Calculated properties

According to r2SCAN+rVV10, the band of the Si-O stretch of OH bonded to Si (mixed with the motion of the slab's own bonds; the higher in wavenumber of 2 such; 4 modes per cell) at the reacting site before the step O-H* + O-MoOCl3* → (O)2MoOCl2* + HCl (earlier: MoOCl4 binds at O-H and loses Cl as HCl) on amorphous SiO₂ with 4.1 OH/nm² (supercell cross-section 1.5 nm²) (remark: not checked against measurements; one small patch, and a learned potential made the glass) has an infrared intensity (per cell, field normal to the surface) of 490 km/mol.